Computed values

rhombohedral Y6IrO12 (yttrium iridium oxide) (R-3), v_O^× (next to 4 Y), 38-atom cell, from the pure elements
functional: PBEsol
formation energy: 2.51 eV

TaNi4Ga (C2/m), (010) surface, 11.7 Å film
functional: r2SCAN+rVV10
work function: 4.74 eV